Simulation summary

gaseous AlH2(OtBu), name: (tert-butoxo)dihydridoaluminium by PBE0-D3(BJ)//ωB97X-D3(BJ) (remark: not checked against measurements) → vertical ionization potential 9.68 eV, adiabatic IP 9.08 eV
amorphous ternary oxide containing indium and zinc in a mole ratio of 5 to 1, O atom (bonded to 3 In and 1 Zn; 2.99 Å from the defect) at an O vacancy holding two H (charge +2; as one H on metal and a hydroxyl; the missing O was bonded to 4 In and 1 Zn; nearest metals Zn at 2.0 Å, In at 2.3 Å, In at 2.6 Å, In at 2.7 Å and In at 2.8 Å) by HSE06 on r2SCAN geometries (remark: such values missed their lab check; a learned potential made the glass; the sign means little, as η is near 1) → NQCC C_Q for ¹⁷O -2.03 MHz
rhombohedral LaAlO3 (R-3c), interstitial Pt, in the growth that favours it most, with chemical potentials relative to the elements of 0 eV for Pt by r2SCAN with HSE06 band edges (remark: a lower state may be missing; not checked against measurements) → formation energy at the VBM for charge state +2 2.00 eV, formation energy at the VBM for charge state +1 5.67 eV, formation energy at the VBM for charge state 0 9.09 eV, defect formation energy E^f for a mid-gap Fermi level 7.32 eV
bare Cu(111) slab, tetrakis(dimethylamido)hafnium adsorbed on a full inhibitor layer of HCOOH (bound by HCOOH → CHO2* + ½ H2; 6.7 per nm²), less one molecule per cell,, 1.48 nm² cell by r2SCAN+rVV10 (remark: the inhibitors move aside, over an unknown barrier) → nearest-neighbour distance from the molecule's Hf to inhibitor O 2.19 Å, elevation of the precursor's Hf above the highest non-hydrogen atom of the undisturbed layer 2.5 Å, Bader net charge of the adsorbate 0.78 e
pristine RuAl(110), surface Ru atom (bonded to 6 Al and 4 Ru, and to 2 F of the adsorbate; 0.1 Å above the adsorbate-free surface's top heavy atom) beside reacted CF3 (split into CF (on Ru) and 2 × F (on Al and Ru)), coverage 1.00 per nm² by r2SCAN ΔSCF on r2SCAN+rVV10 geometries (remark: its lab check passed, but had no case like this; its calibration, in a metal, may not carry over; other products may be lower) → Ru 3d5/2 XPS peak position on a Fermi-referenced binding-energy scale calibrated with one measured line 278.55 eV
a-InGaZnO (In:Ga:Zn = 2:1:1), O atom (neighbours Zn at 1.86 Å (which has 4 O), In at 2.09 Å (5 O), In at 2.11 Å (6 O); 3.68 Å from the defect) at interstitial H (charge -1; as H on metal; nearest metals In at 1.8 Å, Ga at 2.4 Å, In at 2.6 Å, In at 3.2 Å and Zn at 3.4 Å) by LAK on r2SCAN geometries (remark: such values missed their lab check; a learned potential made the glass; usually not the lowest form at this charge; includes a lasting rearrangement of the glass) → NQCC C_Q for ¹⁷O 4.45 MHz, asymmetry parameter of the nuclear quadrupole interaction 0.52
SiCl2CH2CHCH2(a) → CH2CHCH2(a) + SiCl2(a), NiSi(111), Ni/Si termination by optB88-vdW//rev-vdW-DF2 (remark: the same calculation in rev-vdW-DF2 missed its lab check; the saddle has no imaginary mode on a rigid slab) → energy barrier for the surface reaction from the adsorbed initial state 1.47 eV
gas-phase reaction Si(CH3)3(OH) → Si(CH3)2(O) + CH4 by transition-state theory on ωB97M(2)//PBE0-D3(BJ) with Lindemann falloff (remark: the same calculation in ωB97M-V missed its lab check on main-group rates) → log10 of the pressure-dependent rate constant in s⁻¹ at 300 °C and 100 Pa of N2 -11.1
non-crystalline InGaZnO4, O atom (bonded to 2 Ga and 2 Zn; 3.88 Å from the defect) at an O vacancy holding two H (charge 0; as two H on metals; the missing O was bonded to 3 In and 1 Ga; nearest metals Ga at 1.7 Å, In at 2.1 Å, In at 2.3 Å, In at 2.6 Å and Zn at 3.4 Å) by HSE06 on r2SCAN geometries (remark: such values missed their lab check; a learned potential made the glass; the sign means little, as η is near 1) → NQCC C_Q for ¹⁷O -3.07 MHz
single Cu adatom on the Hf(0001) surface by r2SCAN+rVV10 (remark: this method missed its lab check on metal adatoms; the slab's magnetism may be an artefact) → E_ad, free-atom reference (negative for exothermic adsorption) -3.965 eV
HF-assisted B–F bond hydrolysis in aqueous [B(OH)F2-F]⁻, 3 further explicit waters, etchant at 1 mol/L, dissociative path by PBE0-D3(BJ)/SMD//B3LYP-D4 (remark: this method missed its lab check; the change with temperature is unreliable; rough, as its top isn't a saddle) → log10 of the pseudo-first-order Eyring rate constant per bond in s⁻¹ at 80 °C and 1 mol/L etchant -0.6
VO2 + Cl⁻ channel of DEA to gaseous VO2Cl by CCSD(T)//ωB97X-D3(BJ) (remark: not checked against measurements; some of this molecule's thresholds have a large triples correction) → minimum energy thermochemically required for the reaction at 0 K 1.01 eV
elementary step SiF2N(CH3)2* → N(CH3)2* + SiF2* on Si-terminated PtSi(011) (b < a < c setting) by r2SCAN+rVV10//rev-vdW-DF2 (remark: the same calculation in rev-vdW-DF2 missed its lab check) → energy barrier for the surface reaction from the adsorbed initial state 0.76 eV
one chlorine atom introduced into the amorphous Ti42Si8N50 structure, mean over cells, most stable site half filled in equilibrium with ideal Cl2 gas by r²SCAN (remark: not checked against measurements; a most stable site has a host atom moved to another place, and a lower one may have been missed; the glass itself settled at a site, which makes this unsure; a site's energy may be too low, if the glass itself settled; a learned potential made the glass) → log10 of the gas pressure in bar at 25 °C -49.9, log10 of the gas pressure in bar at 100 °C -38.0, log10 of the gas pressure in bar at 400 °C -17.1
aniline adsorbed on bare CoSi2(111), ending in a Si-Co-Si trilayer, coverage 0.91 per nm², intact by vdW-DF2 → minimum N-Si distance between adsorbate N and surface Si 2.19 Å
unimolecular decomposition of GeH2(OH)2(g) to GeH(OH)2(g) and H(g) by ωB97M-V//ωB97X-D3(BJ) (remark: not checked against measurements) → D_0 3.46 eV
the gas-phase protolysis WOCl4 + H2O2 → WO(OOH)Cl3 + HCl by transition-state theory with Eckart tunneling on PW6B95-D3(BJ)//ωB97X-D3(BJ) (remark: the same calculation in ωB97M-V missed its lab check on rates) → log₁₀ of the second-order rate constant (cm³ molecule⁻¹ s⁻¹) in the infinite-pressure limit at 100 °C -18.0, log₁₀ of the second-order rate constant (cm³ molecule⁻¹ s⁻¹) in the infinite-pressure limit at 200 °C -17.2, log₁₀ of the second-order rate constant (cm³ molecule⁻¹ s⁻¹) in the infinite-pressure limit at 300 °C -16.6, log₁₀ of the second-order rate constant (cm³ molecule⁻¹ s⁻¹) in the infinite-pressure limit at 400 °C -16.2
aqueous cleavage of the Si-As bond of SiH2(OH)-AsH2 (a cluster model of arsenic-doped silicon) by HF, 3 further explicit waters, etchant at 1 mol/L, associative path by r2SCAN-D4/SMD//B3LYP-D4 (remark: this method missed its lab check) → Gibbs energy change ΔG for forming the prereaction complex from the separated reactants at 25 °C 20.3 kJ mol⁻¹, relative Gibbs free energy of TS1 (Si-F bond forming and 2 H transfers, 25 °C, separated reactants set to zero) 48.3 kJ mol⁻¹, free energy ΔG of the reaction intermediate referenced to infinitely separated reactants (adduct, 25 °C) 39.4 kJ mol⁻¹, ΔG(separated reactants → TS2) for Si–As bond cleavage with 2 transfers of H at 25 °C 44.1 kJ mol⁻¹, G_rel of the product complex (25 °C, reference: infinitely separated reactants) -61.9 kJ mol⁻¹
near-interface H interstitial in the m-HfO2(001)/a-SiO2 stack, 0.5 Å into the amorphous SiO2 from interface 2, bonded to 1 O at charge +1, bonded to 2 Hf at charge -1 by TASK (remark: one site in one model; a metastable level in HSE06; the H stays a proton, with its electrons on the stack's own atoms; the same calculation in HSE06 missed its lab check) → defect level (+1/0) measured from the valence band edge of monoclinic HfO2 4.78 eV, defect level (0/-1) measured from the valence band edge of monoclinic HfO2 2.71 eV
2H-moly disulfide (P63/mmc), point defect H_i, 2H polytype, at the measured lattice, charge 0, Cs symmetry, local vibrational mode: the 2nd highest of 3, a bend or wag of H across its bond to S by RPBE → harmonic vibrational frequency 576 cm^-1
zinc-blende GaP (F-43m), P on Ga's site, charge +2 by r²SCAN → Bader atomic charge at a single P site (distance to defect centre: 0.0 Å) 0.03 e, avg. Bader charge (4 P sites, 2.2 Å from defect center) -0.50 e, avg. Bader charge (11 Ga sites, 3.9 Å from defect center) 0.80 e
nonpolar o-phase (Pbcn) Hf0.5Zr0.5O2 (111) film with 2 layers of metal ions and vacuum on both sides, indexed on a 4.9 × 5.7 × 5.2 Å cell, Hf and Zr in alternate planes, bare by r2SCAN+rVV10 (remark: not checked against measurements) → polymorph energy of the bulk from which the slab was cut, measured from the monoclinic (P21/c) bulk 131.9 meV per cation
O⁻ formation from gaseous SbO(OH)2 by electron-induced ion-pair dissociation, leaving Sb(OH)2⁺ by B2GP-PLYP-D3(BJ)//ωB97X-D3(BJ) (remark: not checked against measurements) → minimum energy thermochemically required for the reaction at 0 K 9.13 eV
Hf2CoP (P21/m), r2SCAN structure, axes b < a < c by r²SCAN → constant-mean-free-path ρλ (harmonic mean over the three principal axes) 15.1 ×10⁻¹⁶ Ω m²
m-tantalum trisulphide, r2SCAN structure, axes b < a < c by r2SCAN + SOC (remark: without dispersion, so weakly bound layers or chains may lie too far apart) → average Fermi velocity 5.59 ×10⁵ m/s
α-trisilicon tetranitride, point defect Mn_Si, on the 6c site with 4 N neighbours at a mean 1.74 Å by r²SCAN → number of unpaired electrons in the +1 charge state 2, number of unpaired electrons in the 0 charge state 3, number of unpaired electrons in the -1 charge state 4, number of unpaired electrons in the -2 charge state 5, on-site magnetic moment of Mn in the +1 charge state, integrated over the PAW sphere 1.93 μB, on-site magnetic moment of Mn in the 0 charge state, integrated over the PAW sphere 2.79 μB
hydroxylated hexagonal La2O3(0001) with a surface OH concentration of 10.0 × 10¹⁴ cm⁻², N atom (in C6H16HfN2; bonded to 2 C and Hf; one of 2 alike) of the adsorbed product of the step O-H* + O-Hf(NEtMe)3* → (O)2Hf(NEtMe)2* + HNEtMe (earlier: Hf(NEtMe)4 binds at O-H and loses NEtMe as HNEtMe), coverage 0.83 per nm² by HSE06 ΔSCF on r2SCAN+rVV10 geometries (remark: its lab check passed, but had no case like this; one of several forms of this termination; the surface is metastable, as it has a lower form; the product may have lower forms; a little less sure, as it converged slowly) → N 1s core ionization energy (relative to the vacuum level of the surface with no adsorbate, calibrated using one experimental peak) 401.02 eV
gallium mononitride (GaN), N_i–Al_Ga pair, charge +1, spin 1, about Cs symmetry, nucleus: Ga with 4 N at 1.92 to 1.95 Å, 4.56 Å from the atom with the most spin, mean of 2 alike by r2SCAN on HSE06 geometries (remark: the isotropic part lacks core polarization; in a test radical the isotropic part was over 25% off the all-electron value) → isotropic hf interaction constant a of ⁶⁹Ga 7.21 MHz, ⁶⁹Ga anisotropic hyperfine parameter b (A∥ = a + 2b) 1.06 MHz
reaction MgClI(g) + e⁻ → MgCl⁻(g) + I(g) by B2GP-PLYP-D3(BJ)//ωB97X-D3(BJ) (remark: not checked against measurements) → minimum energy thermochemically required for the reaction at 0 K 1.88 eV
elemental silicon (Si), S_Si–B_Si pair, charge 0, spin 1/2, about C3v symmetry, nucleus: Si with 4 Si at 2.35 to 2.36 Å, 3.41 Å from the atom with the most spin, mean of 3 alike by HSE06 (remark: probably depends on the cell's size) → spin density integrated over the atom's Voronoi cell 0.021 electrons, spin-up minus spin-down s occupation in the atom's PAW sphere 0.004 electrons, l = 1 component of the spin population in the atom's PAW sphere 0.003 electrons, d-orbital spin population in the atom's PAW sphere 0.001 electrons
H2* on Rh(111) at an acac precoverage of 2.5 nm⁻², 1.57 nm² cell, acac: acetylacetonate by rev-vdW-DF2 (remark: this method missed its lab check on clean surfaces) → adsorption energy E_ads (negative = bound) -0.35 eV
Ta3I7 (Cmce) by optB88-vdW//rev-vdW-DF2 (remark: not checked against measurements) → Gibbs formation energy at 200 °C under 1 bar I2, from solid Ta, harmonic phonons -0.495 eV per atom, Gibbs formation energy at 300 °C under 1 bar I2, from solid Ta, harmonic phonons -0.436 eV per atom, Gibbs formation energy at 400 °C under 1 bar I2, from solid Ta, harmonic phonons -0.378 eV per atom